Computed values

adsorbate-free Si(100) with buckled Si-Si dimers in a p(2×2) arrangement, surface Si atom (bonded to Si, and to 2 F and N of the adsorbate; 0.1 Å above the adsorbate-free surface's top heavy atom) beside reacted NF3 (split into N (on Si) and 3 × F (on Si)), surface concentration Γ = 0.85 nm⁻² by r2SCAN+rVV10 (remark: other products may be lower) → Si–Si bond length 2.31 Å, shortest Si–F_ads bond distance 1.58 Å, maximum Si–F bond distance to the adsorbate 1.59 Å, length of the Si-N bond to the adsorbed species 1.71 Å